RuNbO4 in Cmmm, (100) surface, 9.7 Å film by SevenNet-l3i5 (machine-learned potential) → surface formation energy 1.18 J/m2
In3P2As in No. 44, (100) surface, 6.3 Å thick film by PBE (remark: doubtful: it includes the strain energy of another functional's geometry) → surface formation energy 0.60 J/m2
CsSeO4 in No. 141, (001) surface, 7.3 Å thick film by SevenNet-l3i5 (machine-learned potential) → surface formation energy 0.08 J/m2
Al2PAs in No. 31, (100) surface, 7.9 Å thick film by WC (remark: doubtful: it includes the strain energy of another functional's geometry) → surface formation energy 0.88 J/m2